Simulation summary

Calculations on Hf2CBi [P63/mmc, hexagonal] with PBEsol yield a 300 K nanowire resistivity for a square cross section 8 nm on a side of 20.4 micro-ohm cm.

With PBEsol, we obtain for HfCu2 [I4/mmm] a 300 K nanowire resistivity for a square cross section 8 nm on a side of 46.2 micro-ohm cm.

Calculations on Ta2CAs [P63/mmc] with PBEsol yield a 300 K nanowire resistivity for a square cross section 8 nm on a side of 25.1 micro-ohm cm.

With PBEsol, we obtain for MgRu2P2 [I4/mmm] a 300 K nanowire resistivity for a square cross section 8 nm on a side of 47.0 micro-ohm cm.

Calculations on NiCuAl3 [P3m1] with PBEsol yield a 300 K nanowire resistivity for a square cross section 8 nm on a side of 20.2 micro-ohm cm.

Calculations on PbThTe [P4/nmm] with PBEsol yield a 300 K nanowire resistivity for a square cross section 8 nm on a side of 32.8 micro-ohm cm.

Calculations on Mg4HgIn [Amm2, orthorhombic] with PBEsol yield a 300 K nanowire resistivity for a square cross section 8 nm on a side of 16.3 micro-ohm cm.

With PBEsol, we obtain for LuCuGe [P63mc] a 300 K nanowire resistivity for a square cross section 8 nm on a side of 51.2 micro-ohm cm.